Formula  Space group  Theory  Remark  Magnetic moment per atom [μB per atom]
RbTiCdAs$_2$  Cccm  r2SCAN meta-GGA  -  0.00
MnHf$_2$TaN$_5$  Cm  r2SCAN meta-GGA  -  0.00
Mg$_6$CoRu$_3$  R32  r2SCAN meta-GGA  -  0.00
CoSc2VN4  P-1  r2SCAN meta-GGA  the magnetic order is undecided  0.14
Fe5Sn  P-3m1  r2SCAN meta-GGA  -  2.18
zinc-blende lithium bromide  -  r2SCAN meta-GGA  -  0.00
Mn2Ni2SiAs  P-6  r2SCAN meta-GGA  -  0.00
Zr$_2$PtSb$_4$  Pbam  r2SCAN+rVV10  -  0.00
SrMo2O5  Cccm  r2SCAN meta-GGA  -  0.00
In$_2$NbO$_5$  Cmm2  r2SCAN meta-GGA  -  0.00
TbTiTaN$_4$  Pbca  r2SCAN+rVV10  4f moments left out  0.00
AgSn$_2$Bi$_3$  R3m  r2SCAN+rVV10  -  0.00
WNiRu  P21/m  r2SCAN meta-GGA  the magnetic order is undecided  0.09
AgMn$_2$AlTe$_4$  P$\bar{4}$m2  r2SCAN+rVV10  -  0.00
HfTi$_2$N$_4$  C2/m  r2SCAN meta-GGA  -  0.00
CuTi$_2$SbO$_6$  P$\bar{1}$  r2SCAN+rVV10  -  0.00
ThFeC  P42/mmc  DFT (PBEsol)  -  0.00
Mn$_2$PtAl  P4/mmm  r2SCAN meta-GGA  -  0.00
Si(SeO$_3$)$_2$  P6$_3$mc  r2SCAN meta-GGA  -  0.00
RuSbTe$_4$  C2/m  r2SCAN+rVV10  -  0.00
Pt$_2$ZrSe$_4$  P$\bar{3}$m1  r2SCAN+rVV10  -  0.00
Sb2Te3  R-3m  DFT (PBEsol)  -  0.00
Ge2SiO6  I-42d  HSE06 hybrid DFT  -  0.00
BeBr2  Pbcm  rev-vdW-DF2  -  0.00
Er$_4$Mn$_3$Rh$_{13}$B$_4$  Amm2  r2SCAN meta-GGA  4f moments left out  0.00
VWO$_4$  Cmmm  r2SCAN+U  -  0.50
Ti4Fe2Ru7Al  R-3m  r2SCAN meta-GGA  -  0.00
PtSb2S4  I4cm  r2SCAN+rVV10  -  0.00
Co$_2$Ni$_3$In  P$\bar{3}$m1  r2SCAN meta-GGA  the magnetic order is undecided  0.85
Ni2SnRuO6  P2_1/m  r2SCAN+U+rVV10  the magnetic order is undecided  0.00
Ba$_2$CoN  I4/mcm  r2SCAN meta-GGA  -  0.00
K$_3$CS$_3$Cl  R$\bar{3}$c  r2SCAN meta-GGA  -  0.00